Calculated properties

- a-In–Ga–Zn–O with cation ratio In:Ga:Zn = 10:1:1, In atom (bonded to 5 O; 3.16 Å from the defect) at an O vacancy holding two H (charge 0; as two H on metals; the missing O was bonded to 2 In and 1 Ga; nearest metals In at 1.8 Å, In at 2.1 Å, Ga at 2.9 Å, In at 3.2 Å and In at 3.5 Å): DFT-r2SCAN (remark: such values missed their lab check, which had only other elements; a learned potential made the glass) C_Q(¹¹⁵In) -219 MHz, EFG tensor asymmetry 0.55
- vacant O site with nitrogen introduced, located close to where amorphous Al2O3 meets the (001) face of bixbyite In2O3, 2.4 Å from interface 1, on the bixbyite In2O3 side: DFT-HSE06 (remark: one site in one model; a metastable level; the defect moves or rebonds away from this site; includes a wider rearrangement of the stack; this method missed its lab check) E(+3/+2) − E_V in bixbyite In2O3 2.07 eV
- a-InGaZnO4 (cooled at 270 K/ps) with interstitial H, structure 8, 168 atoms per cell, E_F = E_C, μ = ½E(H2): DD-PBE0 (remark: a learned potential made the glass; the activation energy is too high, to judge by measurements) E_f + E_m (lowest formation energy, long-range migration barrier), q = +1 0.43 eV
- bare germanium (001) surface with a 2×1 reconstruction, band of the symmetric C-H stretch of CH3 bonded to Si (one mode per cell) at the reacting site after the step SiH3CH3(g) → SiH2CH3* + H* (at the two atoms of one dimer (bare Ge and bare Ge)), 2.6 nm² surface cell: DFT-PBEsol (remark: not checked against measurements; the product may have lower forms; rough, from few k-points) IR band intensity per simulation cell (sum over both field directions parallel to the surface) 4.1 km/mol
- hydroxylated α-Al2O3(1-102), with 4.1 terminal OH and 4.1 bridging OH per nm², band of the O-H stretch of hydrogen-bonded OH bonded to three Al (the higher in wavenumber of 2 such; one mode per cell) at the reacting site after the step O-H* + HfCl4 → O-HfCl3* + HCl, 1.2 nm² cell: rev-vdW-DF2 (remark: the product may have lower forms) mean bond distance of the stretching bonds 1.035 angstrom
- ligand-exchange pathway from WBr5 + SiH2Cl2 to WBr4Cl + SiH2BrCl in the gas phase: r2SCAN-D4//ωB97X-D3(BJ) (remark: not checked against measurements; strong spin-orbit coupling is left out) ΔH_rxn at 298 K 4.4 kJ mol⁻¹
- clean GaN(10-10) surface, ordered monolayer of the phosphonic acid C11H25O4P (R-PO(OH)2 → RPO3H* + H*, R = 11-hydroxyundecyl, H* on a surface anion): optB88-vdW on rev-vdW-DF2 geometries (remark: not checked against measurements; a small difference, which magnifies errors; at one density or more, protons moved, so the layer isn't quite the equation's product) energy change per molecule added on taking the packing density from 2.43 to 3.04 per nm² (negative if energy is released) -7.1 eV, energy change per molecule added on taking the packing density from 3.04 to 4.06 per nm² (negative if energy is released) -3.3 eV
- amorphous indium zinc oxide with an atomic In:Zn ratio of 2:1, O atom (bonded to 3 In; 3.97 Å from the defect) at an O vacancy (charge +2; the missing O was bonded to 2 In and 1 Zn; nearest metals In at 2.4 Å, Zn at 2.6 Å, In at 2.8 Å, In at 3.0 Å and In at 3.1 Å): DFT-r2SCAN (remark: not checked against measurements; a learned potential made the glass; without the cell's charged background, about 0.2 eV higher per unit of positive charge; with the core hole its sign may differ) initial-state O 1s binding energy relative to the average for oxygen in the defect-free film 0.02 eV, initial-state contribution to the O 1s binding energy shift, referenced to the same atom with no defect present 0.22 eV
- (0001)-oriented wurtzite-phase ZnO, surface-hydroxylated to 5.6 bridging OH groups/nm², C atom (bonded to 3 H and C; one of 2 alike) of intact adsorbed ZnEt2, areal coverage of 0.92 per square nanometer: HSE06 ΔSCF on r2SCAN+rVV10 geometries (remark: not checked against measurements; the slab has an unscreened polarization field; at best metastable, as a reacted form is lower; a bond of the surface opens) shift in C 1s core-electron binding energy from that of C bonded to 3 H and C in gas-phase ZnEt2 -2.13 eV
- a Ge dangling bond (backed by two Ge and one O) near the interface of HfO2 on Ge(001), 0.4 Å into the Ge from interface 2, the lower (001) face of Ge against HfO2, total charge 0, reaction: Ge-H + H2O → Ge-OH + H2: RPBE (remark: one path at one site in one model; an end point may not be fully relaxed; may include a change elsewhere in the stack; the path dips below its start; not checked against measurements) ΔE = E_final − E_initial -0.42 eV
- MgF2(110), reaction Mg* + F* + Hacnac(g) → Mg(acnac)* + HF(g) (acnac = 4-iminopent-2-en-2-olate) at a top Mg atom (originally bonded to 5 F), 1.58 nm² cell: rev-vdW-DF2//r2SCAN+rVV10 (remark: not checked against measurements) reaction energy for uptake of the ligand -0.02 eV
- zinc-blende InP, nearest-neighbor C_{P}–C_{P} pair, charge +2, Cs symmetry, local vibrational mode: the 5th highest of 5, in a phonon gap: DFT-r2SCAN mode kinetic energy fraction on the second of the defect's two C atoms 0.32, kinetic energy distribution (KED) fraction for one of the two C atoms in the defect 0.24, modal KE fraction (In neighbour, 2.30 Å from defect C) 0.06, modal KE fraction (In neighbour, 2.33 Å from defect C) 0.04, fraction of the mode's kinetic energy on an In atom 2.58 Å from the defect's C (larger fraction of 2 such atoms) 0.04, fractional contribution to the mode's kinetic energy from the smaller contributor of 2 indium atoms 2.58 Å from the defect's carbon 0.04
- amorphous indium zinc oxide with an atomic In:Zn ratio of 1:2, O atom (bonded to 1 In and 3 Zn; 3.19 Å from the defect) at an O vacancy holding one H (charge +1; as H on metal; the missing O was bonded to 1 In and 3 Zn; nearest metals Zn at 1.9 Å, Zn at 2.0 Å, In at 2.3 Å, Zn at 2.6 Å and Zn at 3.4 Å): LAK on r2SCAN geometries (remark: such values missed their lab check; a learned potential made the glass) electric quadrupole coupling constant C_Q of the O-17 nucleus 3.71 MHz
- gas-phase reaction PtI2 → PtI + I: a collision-limit estimate on CCSD(T)//PBE0-D3(BJ) with Lindemann falloff (remark: not checked against measurements; a large T1 diagnostic; the program warned about an electronic state; spin-orbit coupling is treated only roughly) log k upper limit (base 10, k in s⁻¹) at 300 °C and 100 Pa N2 -10.1
- ZnF2(110) facet, reaction Zn* + THF(g) → Zn(THF)* at a top Zn atom (originally bonded to 5 F), 1.65 nm² supercell: rev-vdW-DF2//r2SCAN+rVV10 (remark: not checked against measurements) reaction energy for uptake of the ligand -1.29 eV
- a bilayer of WSiGeN4 (N-Ge-N-W-N-Si-N from the bottom) on WSi2N4 midway between AbBcBbA BcCaCcB and AbBcBbA CaAbAaC stacking, sites lettered from the bottom, anions in capitals, strained to a common lattice: r2SCAN+rVV10 (remark: not checked against measurements) ΔE w.r.t. AbBcBbA BcCaCcB stacking 16.02 meV per unit cell, vertical distance between the nearest atomic planes of adjacent layers 3.013 angstrom, electrostatic potential of the top vacuum region relative to the bottom one 558.8 mV
- SiFI2 on Co/Si-terminated CoSi2(110): RPBE//rev-vdW-DF2 (remark: the same calculation in rev-vdW-DF2 missed its lab check) formation energy relative to HF(g), SiH4(g), HI(g) and H2(g) -2.89 eV
- m-HfO2(-111) surface with mixed hydroxylation, 2.3 bridging and 2.3 terminal OH per nm², reaction CoCp(CO)2 → Co(C5H5)(CO)* + CO (neutral ligand's displacement), 1.31 nm² supercell: HSE06-D3(BJ)//r2SCAN+rVV10 (remark: not checked against measurements) reactant adsorption energy (negative if bound) -1.06 eV, ΔE_rxn from the separated reactants to the separated products 0.51 eV, energy of reaction from isolated reactants to isolated products, at the best site identified 0.32 eV, reaction energy excluding product desorption (separated reactants to adsorbed products) -0.03 eV, energy needed to release the adsorbed product into the gas phase 0.54 eV
- ZrSi2 (Cmcm), Cr diffusion by exchange with a vacancy, on Zr's site, paired with a Zr vacancy, axes c < a < b: PBEsol on r2SCAN geometries (remark: not checked against measurements; an upper bound; activation energies built on it missed their lab check) migration barrier E_m (∥ [100]) 4.31 eV, upper bound on E_m for in-plane migration in (010) 4.56 eV, upper-bound activation energy for migration in three dimensions 5.61 eV, maximum saddle-point energy of the dopant-moving jumps, with the lowest dopant–vacancy pair as zero 3.24 eV
- gaseous WCp(CO), name: carbonyl(cyclopentadienyl)tungsten: G0W0@ωB97X-D3(BJ)//ωB97X-D3(BJ) (remark: not checked against measurements; a ground state's spin is unsure) E_B of occupied level 7 (numbered from the HOMO, degenerate levels grouped) 13.7 eV, E_B of occupied level 8 (numbered from the HOMO, degenerate levels grouped) 13.9 eV, E_B of occupied level 9 (numbered from the HOMO, degenerate levels grouped) 14.5 eV, E_B of occupied level 10 (numbered from the HOMO, degenerate levels grouped) 14.8 eV, E_B of occupied level 11 (numbered from the HOMO, degenerate levels grouped) 15.3 eV, E_B of occupied level 12 (numbered from the HOMO, degenerate levels grouped) 17.4 eV
- a-In–Ga–Zn–O with cation ratio In:Ga:Zn = 1:3:2, metal atom (of those within 4 Å) whose 1s level changes most at interstitial H (charge +1): HSE06 on r2SCAN geometries (remark: such values missed their lab check, which had only other elements; a learned potential made the glass; some sites include a lasting rearrangement of the glass) ¹¹⁵In C_Q magnitude (mean of 5 In sites) 230 MHz, smallest absolute ¹¹⁵In quadrupole coupling constant C_Q among 5 sites where the atom is In 118 MHz, ¹¹⁵In nuclear quadrupole coupling constant C_Q (absolute value, maximum over 5 indium sites) 304 MHz, spread (1 s.d.) in the absolute value of the nuclear quadrupole coupling constant C_Q of ¹¹⁵In among 5 sites where the atom is indium 80 MHz
- amorphous In-Ga oxide (In:Ga = 3:1), O atom (bonded to 2 In and 1 Ga at 1.90 to 2.18 Å) (the higher in coupling of 2 such), defect-free, quenched sample 8: r2SCAN with semicore states (remark: such values missed their lab check; a learned potential made the glass) electric quadrupole coupling constant C_Q of the O-17 nucleus 4.80 MHz
- otherwise H-covered 4H-SiC(000-1), reaction GeH4(g) → GeH3* + H* (dissociative adsorption) at two neighbouring top atoms (bare C and bare C), 0.98 nm² cell: r2SCAN+rVV10 (remark: its electronic state is in doubt; the saddle covers only part of the step) zero-point correction to E_a from the adsorbed state -0.07 eV, change in the transition-state energy on including ZPE, versus separated reactants -0.05 eV
- gaseous IrCp(vtms)(CO), name: carbonyl(cyclopentadienyl)(vinyltrimethylsilane)iridium: PBE0-D3(BJ)//ωB97X-D3(BJ) (remark: not checked against measurements) vertical ionization potential 7.42 eV, adiabatic IP 6.89 eV